First-principles data

Crystal & Symmetry & Case & Theory & Remark & Substitution energy [eV] \\
\hline
BP & P6_3/mmc & Si substitutional on P, 1 of 18 replaced & PBEsol & doubtful: it includes the strain energy of another functional's geometry & 1.79 \\
2H-MoSe2 & - & Sb substitutional on Mo, 1 of 8 replaced & LDA & doubtful: it includes the strain energy of another functional's geometry & 4.81 \\
Nb4AsP3 & Pmm2 & Te substitutional on As, 1 of 4 replaced & WC & doubtful: it includes the strain energy of another functional's geometry & 1.42 \\
Mg2CdZnO4 & P4/mmm & N substitutional on O (next to 2 Cd and 4 Mg), 1 of 16 replaced & PBEsol & - & 4.49 \\
MnB2 & P6/mmm & Hf substitutional on Mn, 1 of 8 replaced & PBEsol & - & -0.89 \\
BiSb3Se2Te4 & - & Pb substitutional on Sb (site 1 of 3) in a sheet, 1 of 6 replaced & PBE & doubtful: it includes the strain energy of another functional's geometry & 0.15 \\
VNb2CN2 & P-6m2 & Mo substitutional on vanadium, 1 of 4 replaced & r2SCAN & - & 0.64 \\
NaCuO2 & C2/m & Li substituting for Na, 1 in 12 & r2SCAN & - & -0.17 \\
Bi2TeI & R-3m & As substitutional on Te, 1 of 8 replaced & PBE+D3 & doubtful: it includes the strain energy of another functional's geometry & 0.58 \\
CdHg2ZnTe4 & I-4 & Bi substitutional on Cd, 1 of 4 replaced & PBEsol & - & 1.72 \\
ScAlO3 & R32 & P substitutional on O (next to 2 Al and 2 Sc), 1 of 24 replaced & r2SCAN & doubtful: it includes the strain energy of another functional's geometry & 9.87 \\
NaGa4 & I4/mmm & W substitutional on Na, 1 of 5 replaced & PBE & doubtful: it includes the strain energy of another functional's geometry & 3.36 \\